Computed values

Within GGA-PBE, monoclinic Ge2 S1 Te1 (Cm) (remark: doubtful) is found to have a lattice parameter a of 7.532 angstrom.
Within DFT-LDA, orthorhombic C1 Ge1 Si4 (Imm2) (+1% axial strain in the [001] direction) is found to have a lattice parameter a of 3.554 angstrom, a b lattice parameter of 3.619 angstrom, a c of 15.63 angstrom, a calculated density of 3.254 g/cm3, a ⟨d_NN⟩ of 2.169 angstrom and a distance from germanium to the closest atom in its first coordination shell of 2.114 angstrom.
GeScSbS4 (R3m) was studied in rVV10, where its lattice parameter a equals 3.808 angstrom, its c equals 38.51 angstrom, its calculated density equals 3.786 g/cm3 and its ⟨d_NN⟩ equals 2.594 angstrom.
tetragonal N2 Sc1 Y1 (P4/mmm) was studied in GGA-PBEsol, where its lattice parameter a equals 3.314 angstrom, its c equals 4.673 angstrom, its calculated density equals 5.238 g/cm3 and its ⟨d_NN⟩ equals 2.337 angstrom.